1. β-ZrF4(100) with one added ZrF4 unit, reaction ZrBr2* + F* + HBr(g) → ZrBr3* + HF(g) at the added Zr atom (originally bonded to 6 F), 1.54 nm² cell: RPBE//r2SCAN+rVV10 (remark: not checked against measurements; a state may be metastable) ΔE of ligand uptake -0.22 eV
2. GaF3 (01-12) facet at its site of sixfold coordination, reaction Ga(NMe2)* + F* + Ga(NMe2)3(g) → Ga(NMe2)2* + GaF(NMe2)2(g) at a top Ga atom (originally bonded to 6 F), 2.01 nm² cell: HSE06-D3(BJ)//r2SCAN+rVV10 (remark: not checked against measurements; a state may be metastable) ΔE of ligand uptake -0.28 eV
3. α-AlF3(01-12) at its sixfold site, reaction AlBr2* + F* + SiBr4(g) → AlBr3* + SiFBr3(g) at a top Al atom (originally bonded to 6 F), 1.92 nm² cell: ωB97M-V//r2SCAN+rVV10 (remark: not checked against measurements; a state may be metastable) ΔE of ligand uptake 1.21 eV
4. fluorinated (-111) facet of m-HfO2 carrying 18.3 F per square nanometre, reaction Hf* + CH3CN(g) → Hf(CH3CN)* at a top Hf atom (originally bonded to 6 F; already out on the surface, 6.3 Å from its lattice site), in a rebuilt form of the surface, 1.31 nm² cell: r2SCAN+rVV10 (remark: not checked against measurements; the surface has many rebuilt forms, and lower ones may exist; the surface is metastable, as it has a lower form) ΔE of ligand uptake -1.37 eV
5. F-covered bixbyite In2O3(111) with 3.4 F atoms per nm², reaction In(OH)2* + F* + H2O(g) → In(OH)3* + HF(g) at a top In atom (originally bonded to 3 O and 3 F), 1.78 nm² cell: r2SCAN+rVV10 (remark: not checked against measurements) ΔE of ligand uptake 0.26 eV
6. LaCl3(10-10), reaction La* + Cl* + CH3SH(g) → La(SCH3)* + HCl(g) at a top La atom (originally bonded to 8 Cl), 1.96 nm² cell: rev-vdW-DF2//r2SCAN+rVV10 (remark: not checked against measurements) ΔE of ligand uptake 0.39 eV